First-principles data

Within r²SCAN+U, triclinic FeMoO₄ (P1̄) is found to have a stabilization energy of the best altermagnetic state over the best non-altermagnetic state of -15.1 meV per magnetic atom.
rhombohedral AuF₆Fe (R32) was studied in r²SCAN+rVV10, where its volumetric mass density equals 5.40 g/cc, its formation energy with respect to competing phases equals 77 meV per atom and its E_coh per atom equals 3.58 eV atom⁻¹.
Within DFT (r2SCAN), SnGe5Si (P-1) is found to have a volumetric mass density of 5.06 g/cc, a formation energy with respect to competing phases of 32 meV per atom and an E_coh per atom of 3.87 eV atom⁻¹.
orthorhombic Sb₄V₃ (Fmmm) was studied in r²SCAN+rVV10, where its largest local moment equals 0.69 μB, its magnetization equals 0.00 T, its abs(P(EF)) equals 0.00 % and its min(E_non-FM) − EFM equals -4.1 meV per magnetic atom.
Within DFT (r2SCAN), MgV2S3 (R-3c) is found to have an average volume per atom of 16.4 Å³ per atom.
Within DFT (r2SCAN), rhombohedral Cu₂Ga₅NO₂ (R3̄m) is found to have an average volume per atom of 12.2 Å³ per atom.
tetragonal AlFeLa (P4/nmm) was studied in r²SCAN+rVV10, where its largest local moment equals 2.55 μB, its magnetization equals 0.00 T, its abs(P(EF)) equals 0.00 % and its min(E_non-FM) − EFM equals -103 meV per magnetic atom.
Within DFT (r2SCAN), orthorhombic BaS₄Y₂ (Cmcm) is found to have an average volume per atom of 26.0 Å³ per atom.
Mn3IrH (P-4m2) was studied in DFT (r2SCAN), where its bulk modulus B0 equals 134 GPa.
tetragonal Ni₂ScSi₂ (I4/mmm) was studied in DFT (r2SCAN), where its modulus of elasticity in shear equals 68 GPa and its elastic modulus equals 178 GPa.
Within PBEsol+DMFT at 600 K with a fixed double counting, paramagnetic, hexagonal Be₂Mn₉Nb₆Zr₂ (P6̄m2) (double counting: fixed, bands: pbesol, kelvin: 600) is found to have a gap in the paramagnetic DMFT spectral function of 0.0 eV, a DMFT mass enhancement of 2.21, a coefficient of the T-linear electronic heat capacity per formula unit in DMFT of 124.4 mJ/(mol K²), a maximum persistent local magnetic moment along one axis in the paramagnetic state (DMFT) of 1.35 μB and a largest equal-time local moment along one axis in DMFT of 2.47 μB.
triclinic O₅SrZr₂ (P1) was studied in DFT (r2SCAN), where its formation energy from the elements equals -3.61 eV atom⁻¹.
cubic Bi₂Mg₉Te₆(100) surface (I2₁3) was studied in r²SCAN+rVV10, where its ionisation energy equals 5.63 eV.
triclinic CrO₄SeSn (P1̄) was studied in r²SCAN+U+rVV10, where its formation energy from the elements equals -1.74 eV atom⁻¹.
tetragonal CaFeO₂ (I4₁/amd) was studied in r²SCAN+U, where its formation energy from the elements equals -2.36 eV atom⁻¹.
orthorhombic Ca₂Cu₃Mn₃O₂₄Tc₈ (Pmmm) was studied in r²SCAN+U, where its calculated min. direct gap equals 0.44 eV.
ZnGaPS (R3m) was studied in AFQMC on cohesion (with the RPA's size correction), where its E_coh (AFQMC) equals 3.46 eV atom⁻¹ and its fraction of the cohesive energy due to electron correlation equals 42 %.
hexagonal B₂Hf₇ (P6̄m2) (ISPIN = 1) was studied in DFT (r2SCAN), where its average volume per atom equals 18.2 Å³ per atom.
trigonal BN₃Zn₃ (P31c) was studied in DFT (r2SCAN), where its average volume per atom equals 12.5 Å³ per atom.
monoclinic CaMnO₅Si (C2/c) was studied in DFT (r2SCAN), where its largest local moment equals 2.34 μB, its magnetization equals 0.00 T and its min(E_non-FM) − EFM equals -48.2 meV per magnetic atom.
Within DFT (r2SCAN), monoclinic Cu₅O₂₅Ta₄Ti₅V (P2₁) is found to have a magnetic moment of 0.00 μB per atom.
SrIrO3 (Cmcm) was studied in DFT (r2SCAN), where its formation energy from the elements equals -1.85 eV atom⁻¹.
Within DFT (r2SCAN), Cu2RuO5 (Imma) is found to have a calculated bandgap of 0.00 eV.
Within DFT (r2SCAN), the (110) surface of Fe3GeH (Pm-3m) is found to have a surface energy per unit area of 1.51 J/m^2.